Task: estimate the HSE06, as a correction to r2SCAN+rVV10 result for the (1 0 0) CaNb2O6 surface in Pm-3 (remark: about 0.8 eV more on a face of like energy; a learned potential puts a cut that couldn't be used 0.11 J/m² lower; the crystal distorts in a learned potential).
Answer: ionisation potential at the HSE06 level 7.65 eV and HSE06 electron affinity 4.39 eV

Task: estimate the HSE06, as a correction to r2SCAN+rVV10 result for the (100) surface of Ba2LuSbO6 in Fm-3m (remark: from the mean of two faces 1.5 eV apart).
Answer: ionisation potential at the HSE06 level 5.73 eV and HSE06 electron affinity 0.27 eV

Q: What does HSE06, as a correction to r2SCAN+rVV10 give for the (11-20) surface of MgMoN2 in P63/mmc?
A: The ionisation potential at the HSE06 level is 3.40 eV and the HSE06 electron affinity is 2.14 eV.

Task: estimate the HSE06, as a correction to r2SCAN+rVV10 result for the (01-12) surface of La2CoGaO6 in R-3 (against: InP) (remark: a learned potential puts a cut that couldn't be used 0.40 J/m² lower).
Answer: ionisation potential at the HSE06 level 5.07 eV and HSE06 electron affinity 1.37 eV

Q: What does HSE06, as a correction to r2SCAN+rVV10 give for the (0 1 0) MgHg2Te3 surface in Cc?
A: The ionisation potential at the HSE06 level is 5.65 eV and the HSE06 electron affinity is 4.59 eV.

Task: estimate the HSE06, as a correction to r2SCAN+U+rVV10 result for the (0001) ilmenite-type MgMnO3 surface.
Answer: ionisation potential at the HSE06 level 6.77 eV and E_vac − E_CBM (HSE06, most stable face) 2.86 eV

Q: What does HSE06, as a correction to r2SCAN+rVV10 give for the (101) surface of Cu2HgSiTe2S2 in C2?
A: The ionisation potential at the HSE06 level is 5.57 eV and the HSE06 electron affinity is 4.52 eV.

Q: What does HSE06, as a correction to r2SCAN+rVV10 give for the (2 0 -1) Bi2AsS2 surface in C2/m (against: CdTe)?
A: The ionisation potential at the HSE06 level is 4.25 eV and the HSE06 electron affinity is 3.64 eV.